Calculated properties

HSE06 predicts that the F-H pair (F_O–H_i) in rhombohedral LaAlO3 (space group R-3c) (lowest-energy structure taken separately for each charge) (remark: the pair may not be bound; not checked against measurements) has a transition level above valence band (+2/0) of 3.85 eV.
HSE06 predicts that substitutional Br on the O site in monoclinic HfO2 (space group P2_1/c) (O site type: 3 × Hf at mean 2.08 Å, spin polarization 0 μB at q = +3 and 1 μB at q = +2) (remark: it has rearranged away from the named sites; one charge is never the lowest (negative U)) has a transition level above valence band (+3/+2) of 1.18 eV and a transition level below conduction band (+3/+2) of 4.54 eV.
r²SCAN+rVV10 with HSE06 band edges gives interstitial Mo in B3 AlSb (remark: a lower state may be missing; spin-orbit coupling matters here, and is left out; less sure for a partly filled d or f shell) a transition level above valence band (+1/0) of 0.58 eV and a transition level below conduction band (+1/0) of 1.18 eV.
PBEsol on r²SCAN geometries gives interstitial Pb in organosilicate glass (SiCOH) with a CH3/Si ratio of 2/3 (average of the lowest-energy sites of the cells) (remark: not checked against measurements; the glass is a bond-switching model) a transition level above valence band (+2/+1) of 1.94 eV and a transition level above valence band (+1/0) of 3.03 eV.
HSE06 gives interstitial C in C (space group Fd-3m) (in its lowest form at each charge) (remark: the spin is unsure) a transition level above valence band (0/-1) of 4.20 eV, a pressure coefficient of the transition level's height above the valence band (0/-1) of 1 meV/GPa and a pressure coefficient of the transition level's depth below the conduction band (0/-1) of 4 meV/GPa.
r²SCAN+rVV10 gives Cr_Mo defect in a free-standing 2H-MoS2 monolayer (remark: such values missed their lab check) a transition level above valence band (+1/0) of -0.27 eV, a transition level below conduction band (+1/0) of 2.04 eV, a transition level relative to the vacuum level (+1/0) of -6.43 eV, a transition level above valence band (0/-1) of 1.68 eV, a transition level below conduction band (0/-1) of 0.09 eV and a transition level relative to the vacuum level (0/-1) of -4.48 eV.
HSE06 predicts that interstitial C next to interstitial H in diamond cubic Si (space group Fd-3m) (net spin 0 μB at charge +1 and 1 μB at charge 0) has a transition level above valence band (+1/0) of 0.58 eV and a transition level below conduction band (+1/0) of 0.56 eV.
HSE06 predicts that substitutional Bi on the Si site in beta-Si3N4 (space group P6_3/m) (remark: spin-orbit coupling matters here, and is left out; the host's gap may be too narrow; this method missed its lab check) has a transition level above valence band (+1/-1) of 1.99 eV and a transition level below conduction band (+1/-1) of 3.78 eV.
HSE06 predicts that N occupying the oxygen site in amorphous 1:4:1 In-Ga-Zn oxide (on a threefold-coordinated O site with Ga neighbors at 1.83, 1.87 and 1.97 Å in the pristine host) (remark: a learned potential made the glass; not checked against measurements, and a related check on crystals missed; one site in one model) has a transition level above valence band (+1/-1) of 1.67 eV.
HSE06 gives a vacancy of Te beside a vacancy of Te across the layer in free-standing monolayer 2H-MoTe2 (remark: such values missed their lab check) a transition level above valence band (0/-1) of 1.18 eV, a transition level below conduction band (0/-1) of 0.39 eV and a transition level relative to the vacuum level (0/-1) of -4.04 eV.
HSE06 predicts that substitutional Na on the Si site in 4H-SiC (Wyckoff 2a site, 4-fold coordinated by C, mean neighbour distance 1.88 Å) (remark: the host's gap may be too narrow) has a transition level above valence band (-2/-3) of 2.17 eV and a transition level below conduction band (-2/-3) of 0.97 eV.
r²SCAN with HSE06 band edges gives substitutional N on the O site in wurtzite BeO (space group P6_3mc) (remark: an unsure finite-size correction; the carriers may be the host's own; a charge may not be stable; the host's gap may be too narrow; this method missed its lab check) a transition level above valence band (+3/+2) of 0.49 eV and a transition level below conduction band (+3/+2) of 9.08 eV.
Experiment gives ZnO (P63mc) a defect level above the valence band of 200 meV (for Ag, acceptor, on Zn site) and a defect level below the conduction band of 0.23 eV (for Ag, acceptor, on Zn site). DD-RSH-CAM gives Ag on Zn's site in wurtzite ZnO (space group P63mc) (remark: less sure for a partly filled d or f shell; the host's gap may be too wide; this method missed its lab check) a transition level above valence band (+1/0) of 1.24 eV, a transition level below conduction band (+1/0) of 2.70 eV, a transition level above valence band (0/-1) of 2.01 eV and a transition level below conduction band (0/-1) of 1.93 eV.
HSEsol gives substitutional Al on the Si site in sinoite (Si2N2O) (lowest-energy structure taken separately for each charge) (remark: not checked against measurements) a transition level above valence band (+1/0) of 0.01 eV, a pressure coefficient of the transition level's height above the valence band (+1/0) of 12 meV/GPa and a pressure coefficient of the transition level's depth below the conduction band (+1/0) of 47 meV/GPa.
HSE06 predicts that a vacancy of Se beside a vacancy of Se across the layer in free-standing monolayer SnSe (puckered) (remark: one charge is never the lowest in HSE06 (negative U); an unsure charge correction; such values missed their lab check) has a transition level above valence band (+2/+1) of 0.45 eV, a transition level below conduction band (+2/+1) of 1.15 eV and a transition level relative to the vacuum level (+2/+1) of -4.33 eV.
HSE06 gives the W-vacancy pair (W_In–V_Zn) in InGaZnO4 (space group P2/m) (ordered cation distribution, stable (not metastable) configuration for each charge state) (remark: not checked against measurements) a transition level above valence band (+1/0) of 2.78 eV, a pressure coefficient of the transition level's height above the valence band (+1/0) of -5 meV/GPa and a pressure coefficient of the transition level's depth below the conduction band (+1/0) of 29 meV/GPa.